Ir2InSn (space group P4/mmm) / DFT (PBEsol) / minimum optical phonon frequency ω_min at the Γ point (imaginary modes negative) 56.72 cm-1 / phonon resistivity ρ_ph perpendicular to c at T = 300 K 13.95 uOhm cm / ρ_c (phonon-limited, 300 K) 7.149 uOhm cm / electron-phonon coupling strength λ 0.365 / electron mean free path at 300 K 13.52 nm